Calculated properties

F_i defect in amorphous In-Ga-Zn oxide, cation ratio In:Ga:Zn = 2:1:1, at a site where it rests at charge -1 as a fluoride ion, with F bonded to Zn at 1.96 Å, Zn at 2.03 Å, Fermi level at the conduction band minimum, against ½F2 by r2SCAN meta-GGA (remark: a learned potential made the glass; not checked against measurements; one site in one model) -> formation energy of the defect in the -1 charge state -3.01 eV
reaction TiI4(g) + 3/2 [AlI3]2(g) + 13/2 H2(g) → Al3Ti(s) + 13 HI(g) by r2SCAN+rVV10//rev-vdW-DF2 (remark: this method missed its lab check, putting depositions too far uphill) -> electronic energy of reaction 13.22 eV, Gibbs reaction energy at 200 °C, all gases at 1 bar each 9.99 eV, Gibbs reaction energy at 300 °C, all gases at 1 bar each 9.40 eV, Gibbs reaction energy at 400 °C, all gases at 1 bar each 8.83 eV
H/Ge(111), reaction SiHCl3(g) + H* → SiHCl2* + HCl(g) (exchange with a surface group; the two bonds swap partners) at a surface Ge atom, 1.25 nm² cell by r2SCAN+rVV10 -> zero-point vibrational energy (ZPVE) correction to the barrier height, measured from the adsorbed state -0.07 eV, ZPE(TS) − ZPE(separated reactants) -0.06 eV, zero-point correction to E$_{ads}$ before reaction 0.01 eV, change in zero-point energy from the separated reactants to the separated products -0.05 eV
Pca2₁ HfO$_2$ with 9.38% Ce on the cation sites, stress-free, one quasi-random Hf29Ce3O64 cell, single domain, axis 1 the long one and 3 along the polarization as counted from fluorite by HSE06 hybrid DFT (remark: not checked against measurements) -> elastic stiffness C$_{11}$ 356 GPa, elastic stiffness C$_{22}$ 411 GPa, elastic stiffness C$_{33}$ 405 GPa, elastic stiffness C$_{23}$ 137 GPa, elastic stiffness C$_{13}$ 108 GPa, elastic stiffness C$_{12}$ 141 GPa
IGZO (space group No. 160), B$_\text{In}$, ordered model, neutral, B relaxed off the site, like an interstitial beside a vacancy, 1e20 defects/cm³ by PBEsol (partly with r2SCAN force constants) + T-matrix and Boltzmann transport (remark: the same calculation in r2SCAN missed its lab check; the real, disordered material conducts heat much less well) -> average rate of phonon scattering by defects at 0.5 THz from bond-stiffness changes alone 0.13 ns⁻¹, average rate of phonon scattering by defects at 1 THz from bond-stiffness changes alone 2.1 ns⁻¹, average rate of phonon scattering by defects at 1.5 THz from bond-stiffness changes alone 13 ns⁻¹, average rate of phonon scattering by defects at 2 THz from bond-stiffness changes alone 41 ns⁻¹, average rate of phonon scattering by defects at 3 THz from bond-stiffness changes alone 120 ns⁻¹, average rate of phonon scattering by defects at 4 THz from bond-stiffness changes alone 110 ns⁻¹
amorphous In-Ga-Zn-O (In:Ga:Zn = 5:1:3), O atom (bonded to 1 In and 2 Ga; 1.65 Å from the defect) at interstitial H (charge -1; as a hydroxyl; nearest metals Ga at 2.4 Å, In at 2.4 Å, In at 2.7 Å, Ga at 2.9 Å and In at 2.9 Å) by r2SCAN meta-GGA (remark: not checked against measurements; a learned potential made the glass; the structure isn't a minimum in HSE06; metals trap two of the electrons, and in HSE06 such forms are almost never as stable as charge +1; includes a lasting rearrangement of the glass; without the cell's charged background, about 0.2 eV higher per unit of positive charge; with the core hole its sign may differ) -> initial-state oxygen 1s core-electron binding energy minus its mean value in the film without defects 0.84 eV, initial-state O 1s core-level shift (CLS) from the same atom's binding energy in the pristine structure 0.26 eV
a-SiO$_2$ with 4.1 surface OH sites per nm², etch step (*O)SiF3 + HBr(g) → *OH + SiBrF3(g) (HBr breaking the last Si-O back bond; once the site has reacted with 2 HF), at the Si that starts bonded to F at 1.56, F at 1.57, F at 1.57 and O at 1.60 Å, whose 1.60 Å bond breaks, 1.45 nm² cell by r2SCAN+rVV10 (remark: one patch of a glass that a learned potential made; one site of one small amorphous model; the surface is metastable, as it has a lower form) -> equilibrium length of the product's new O-H bond 0.98 Å
Pca2₁ ZrO$_2$ with 12.5% Ce on the cation sites, (111) film at 0% biaxial strain, one quasi-random Zr28Ce4O64 cell by r2SCAN+rVV10 (remark: not checked against measurements) -> mean static dielectric constant at fixed strain 28.0, static dielectric constant normal to the film at fixed strain 27.9, tr(ε$_∞$)/3 5.31, static relative permittivity ε$_r$ along the long axis a at constant strain 23.4, static relative permittivity ε$_r$ along the b axis at constant strain 29.1, clamped static relative permittivity along the polar axis c 31.7
gas-phase abstraction Mo(PhEt)2 + H → Mo(cyclo[C(CHCH3)CHCHCHCHCH])(PhEt) + H2, PhEt: ethylbenzene by PW6B95-D3(BJ)//ωB97X-D3(BJ) (remark: the same calculation in ωB97M-V missed its lab check on activation energies) -> ΔH‡(298 K) relative to separated reactants on the doublet surface 11.9 kJ/mol
hydroxylated monoclinic HfO$_2$ (001) facet with 7.6 μ-OH groups per nm², Hf atom (in C8H25HfN4; bonded to 4 N, and to 2 O of the surface) of reacted Hf(NMe2)4 (turned into C8H25HfN4 (with H from the slab, on Hf and O)), coverage 0.95 per nm² by PBEsol ΔSCF on r2SCAN+rVV10 geometries (remark: its lab check passed, but had no case like this; its calibration, in a metal, may not carry over; other products may be lower; less sure for a transition metal in a compound) -> Hf 4f7/2 core-level binding energy (CLBE, from the surface's pre-adsorption vacuum level, aligned to one measured peak) 20.72 eV
single Cs atom on a pristine graphene monolayer without a substrate by rev-vdW-DF2 on r2SCAN+rVV10 geometries (remark: not checked against measurements) -> cross-layer diffusion barrier starting at the landing site 18.45 eV
Si$_{0.5}$Ge$_{0.5}$(100) 2×1 with a single H bonded to each dimer atom, etch step H(g) → H (on its neighbour Si), with the surface's Ge-Si parted (the first reaction of H• near the Ge-Si back bond of (*Si)2GeH2; once the site has reacted with 1 H2), at a site where one Si atom starts bonded to Si at 2.36, Ge at 2.38, Ge at 2.39, Ge at 2.40 Å, 1.22 nm² cell by rev-vdW-DF2//r2SCAN+rVV10 (remark: not checked against measurements; its electronic state is in doubt; one random arrangement of the alloy) -> ΔE from the separated reactants to the product -1.19 eV
Mo(PF$_2$)(PF$_3$)$_2$* dissociation into Mo(PF$_3$)$_2$* and PF$_2$* on Mo(110) by RPBE//rev-vdW-DF2 (remark: this method puts whole depositions too far uphill) -> reaction energy E$_{rxn}$, non-interacting separate adsorbates -1.10 eV
alpha-AlF3 (space group R-3c), interstitial Mg by r2SCAN with HSE06 band edges (remark: a lower state may be missing; the guest may have taken a host atom's site; an unsure finite-size correction; the host's gap may be too narrow; the carriers probably lie mostly on the host's atoms) -> (0/+2) defect level above the top of the valence band 8.29 eV, (0/+2) defect level below the bottom of the conduction band 2.23 eV
gas-phase reaction Se(OiPr)2 → SeH(OiPr) + Me2CO by ωB97M-V//PBE0-D3(BJ) (remark: not checked against measurements) -> ΔrH(298 K) 5.9 kJ/mol, reaction Gibbs energy, Δ$_r$G, at T = 298 K and p = 1 bar -53 kJ/mol, reaction Gibbs energy, Δ$_r$G, at T = 500 K and p = 1 bar -95 kJ/mol, reaction Gibbs energy, Δ$_r$G, at T = 700 K and p = 1 bar -136 kJ/mol
surface decomposition of HCN* to CN* + H* on the Si termination of tetragonal-phase MoSi$_2$(112) by rev-vdW-DF2 -> breaking C-H bond distance at the TS 1.69 Å, absolute value of the transition-state imaginary frequency, frozen slab 784 cm^-1, total net Bader charge of the adsorbed species in the TS geometry -2.03 e, zero-point vibrational energy correction to the forward reaction barrier -0.17 eV
Σ31 (651)[-111] symmetric tilt grain boundary in fcc Cu by r2SCAN meta-GGA (remark: this method missed its lab check) -> specific grain boundary energy 0.793 J m-2, excess volume per unit area 0.24 Å
gaseous NbCl3(NHMe), name: trichloro(methylamido)niobium by ωB97M-V//ωB97X-D3(BJ) (remark: not checked against measurements) -> electron affinity (adiabatic) 1.79 eV
CoSi (space group P213), C trapped at a vacancy of Si, C next to 7 Co by r2SCAN meta-GGA (remark: rough, from a coarse k-mesh) -> relaxation volume -2.8 Å^3
gaseous Pt(C2H4)(CO)2, name: dicarbonyl(ethylene)platinum by ωB97M-V without VV10//ωB97X-D3(BJ) (remark: not checked against measurements) -> mean static electronic polarizability ⟨α⟩ 13.3 Å^3
an isolated pair of neutral Ba atoms, lowest electronic state found, relative to the separate atoms by scalar-relativistic ωB97M-V (remark: not checked against measurements) -> interaction potential at an internuclear distance of 0.35 Å 10917.1 eV, interaction potential at an internuclear distance of 0.4 Å 7532.9 eV, interaction potential at an internuclear distance of 0.45 Å 5382.7 eV, interaction potential at an internuclear distance of 0.5 Å 3843.8 eV, interaction potential at an internuclear distance of 0.6 Å 2104.0 eV, interaction potential at an internuclear distance of 0.7 Å 1285.4 eV
3C-carborundum, Be$_\text{Si}$, charge -1, 1 unpaired electron, no free-carrier scattering, 1e20 defects/cm³ by HSE06 (partly with r2SCAN force constants) + T-matrix and Boltzmann transport (remark: the same calculation in r2SCAN missed its lab check on dopants that give free carriers; the defect's scattering is probably a little low; leaves out scattering by the defect's spin or reorientation; may not be converged in the phonon mesh; from a small supercell, whose images affect the defect strongly) -> suppression of the phonon thermal conductivity at 300 K 45 %, Δ(1/κ) at 300 K 1.5 m K/kW
gas-phase ion-pair formation e⁻ + ZrCp2Me → ZrCpMe⁺ + Cp⁻ + e⁻ by B2GP-PLYP-D3(BJ)//ωB97X-D3(BJ) (remark: not checked against measurements) -> thermodynamic threshold energy at 0 K 8.80 eV
loss of one H atom from adsorbed CHCCHCHCCH to the Ru(10-11) surface, leaving CHCCHCHCC* and H* by harmonic transition-state theory on r2SCAN+rVV10//rev-vdW-DF2 (remark: the same calculation in rev-vdW-DF2 missed its lab check on barriers) -> log10 k$_f$(200 °C) in s⁻¹ 7.3, log10 k$_f$(300 °C) in s⁻¹ 8.3, log10 k$_f$(400 °C) in s⁻¹ 9.0, log10(k$_{rev}$/s⁻¹) at 300 °C, per site at unit coverages 4.8, base-10 logarithm of the reactive sticking coefficient at 300 °C 0.0